Formula, System, Theory, Remark, Total spin moment in charge state 0 [μB], "Nearest-neighbour distance of the O atom (O–C), q = 0 [Å]", "net atomic charge on the O atom from IAO population analysis, charge state 0 [e]"
O_i near the SiO2/4H-SiC(1-100) interface, "5.5 Å deep in the 4H-SiC at interface 2, 0 charge state bonded to 1 C + 1 Si, -2 charge state bonded to 4 Si", HSE06 hybrid DFT, one site in one model, 0.00, 1.394, -0.67